Simulation summary

Q: What does r²SCAN give for B on Si's site next to Bi on Si's site in diamond cubic Si (space group Fd-3m) (charge 0, C3v symmetry, local vibrational mode: the only one, 2-fold degenerate)?
A: The mode kinetic energy fraction on the defect B is 0.79, the fraction of the mode's kinetic energy on a Si atom 2.07 Å from the defect's B atom (largest fraction among 3 such atoms) is 0.07, the 2nd largest fractional contribution to the mode kinetic energy among the 3 Si neighbours 2.07 Å away from the B of the defect is 0.07 and the kinetic energy fraction of the mode localised on the 3rd largest contributor of the 3 Si neighbours at 2.07 Å from the defect B is 0.07.